Zn₂SnO₄ (P₄₁₂₂) with Ta at 3.1×10²¹ cm⁻³ on 25% of Sn sites (non-SOC calculation, ordered array of neutral impurities, host at its undoped r2SCAN lattice constants) was studied in HSE06 on r2SCAN geometries (remark: this method missed its lab check; the mass is rough, as the band is strongly mixed), where its optical effective mass of the electrons equals 0.668 m_e and its unscreened plasma energy equals 2.52 eV. Within LAK on r2SCAN geometries, CdTe (F-43m) with Br on 3.12% of the Te sites (4.5×10²⁰ cm⁻³) (periodic array of neutral dopants, at the undoped r2SCAN+rVV10 lattice, no spin-orbit coupling) (remark: the same calculation in HSE06 missed its lab check; the sampled k-points may miss some valleys) is found to have an optical effective mass of the electrons of 0.371 m_e and a unscreened plasma energy of 1.30 eV. Within r2SCAN on r2SCAN+rVV10 geometries, γ-InSe in space group R3m with Si on 2% of its In sites, N(Si) = 3.4×10²⁰ cm⁻³ (bulk layered crystal, periodic neutral dopants, site beside 3 Se and 1 In (lower half of its layer, along z), undoped r2SCAN+rVV10 lattice, site symmetry 3m, no SOC) (remark: the same calculation in HSE06 missed its lab check; another form is close in energy, and other methods may prefer it; the sampled k-points may miss some valleys) is found to have an optical effective mass of the electrons of 0.337 m_e and a unscreened plasma energy of 1.18 eV.